{"formula": "Mg2Pt3In", "sg": "P4/mmm", "xc": "r²SCAN+rVV10", "density [g/cm³]": 12.95, "energy above competing phases [meV/atom]": 45, "cohesive energy [eV/atom]": 4.85, "states at Fermi level [per eV per atom]": 0.23}
{"formula": "Ta4NbGe3", "sg": "I4/mcm", "case": "(101) surface", "xc": "r²SCAN", "work function [eV]": 3.77}
{"formula": "cubic phosphoric anhydride", "sg": "#217", "case": "no spin", "xc": "r²SCAN", "density [g/cm³]": 1.95, "cohesive energy [eV/atom]": 5.07, "experiment": "P4O10 (H-form, R3c): density 2.3 g/cm³; P4O10 (amorphous): cohesive energy 1626.8 kcal/mol (atomization enthalpy at 298 K, thermochemical enthalpies)"}
{"formula": "orthorhombic ZnMg2As2", "sg": "#73", "xc": "HSE06", "computed band gap [eV]": 1.70}